Simulation summary

When TlF (P4/nmm) is calculated with r2SCAN and r2SCAN+rVV10, the optical permittivity ε_opt is 4.47, the lattice contribution to the permittivity ε_latt is 21.6, the refr. index is 2.11, the optical anisotropy Δn is 0.037, the reflectivity below the band gap is 0.128 and the electronic polarizability is 5.21 Å³ per formula unit. Experiment gives TlF (Pbcm) a refractive index of 2.055 (at 589 nm).